{"formula": "PdTeI", "sg": "P42/mmc", "case": "Cu substituting for Pd, 1 in 8", "xc": "optB86b-vdW", "remark": "doubtful: it includes the strain energy of another functional's geometry", "substitution energy [eV]": 0.81}
{"formula": "BaCoSO", "sg": "P21/m", "case": "arsenic on the sulfur site, 1 in 8", "xc": "DFT-r2SCAN", "substitution energy [eV]": 2.39}